Calculated properties

[DFT (PBEsol)] L21 Au₂InY (remark: doubtful): average Fermi velocity = 8.354 10⁵ m/s
[HSE06 hybrid DFT] rhombohedral zirconium platinum nickel germanide (Zr₂PtNiGe₂) (#160): frequency of the lowest Γ-point optical mode (negative values denote imaginary frequencies) = 105.2 cm⁻¹
[DFT (PBEsol)] hexagonal AsC₂Hf₄Se (#187): frequency of the lowest Γ-point optical mode (negative values denote imaginary frequencies) = 76.84 cm⁻¹, phonon-limited in-plane resistivity ρab at 300 K = 18.86 micro-ohm cm, c-axis electron-phonon resistivity at 300 K = 41.34 micro-ohm cm, electron-phonon interaction constant lambda = 0.293, conduction-electron mean free path at 300 K = 8.848 nm
[SevenNet-l3i5 (machine-learned potential)] Rh2CuZn3 (Cmmm): mean atomic volume = 13.6 Å³/atom
[DFT-LDA] tetragonal copper scandium aluminum telluride (CuSc₄AlTe₈) (#111): formation energy from the elements = -0.67 eV per atom
[HSE06 hybrid DFT] LiZrIrPb (F-43m): elastic stiffness constant C44 = 91.12 GPa, Poisson's ratio (Hill) = 0.295, longitudinal wave velocity of the polycrystalline aggregate = 4.459 km s⁻¹, transverse elastic wave velocity in the polycrystal = 2.406 km s⁻¹, θD from elastic constants = 309.3 K
[r2SCAN meta-GGA] orthorhombic ordered Hg₀.₂₅Mg₀.₇₅Te₀.₅Se₀.₅ (#35): maximum zone-centre phonon frequency ω_max of the modelled cell = 286.9 cm⁻¹, ΔH_mix relative to HgMg₃Se₄ (P4̄3m) and HgMg₃Te₄ (P4̄3m) = 15.53 meV/atom
[SG4] cubic intermetallic ScZrRh₂ (#225): formation energy from the elements = -0.85 eV per atom
[WC] LiLuSiCO6 (R3): hole eff. mass (directional harmonic avg.) = 2.304 m₀
[PBEsol+D3(BJ)] trigonal ordered Cd₂PbS₀.₅Se₂.₅ (#156), on the lattice of Cd4Hg2SSe5: computed band-gap energy = 0.64 eV
[r2SCAN meta-GGA] NiAs-type PdTe, +2.4% biaxial strain in the (10-10) plane, other dimensions held: average nearest-neighbor distance ⟨dNN⟩ = 2.825 Å, distance from tellurium to the closest atom in its first coordination shell = 2.825 Å, longest Te bond length in the first coordination shell = 2.865 Å
[LAK] trigonal intermetallic HfVW (#156), on the lattice of TiVW: density of states within about 0.2 eV of the Fermi energy = 0.984 states/eV per atom, average Fermi velocity = 3.283 10⁵ m/s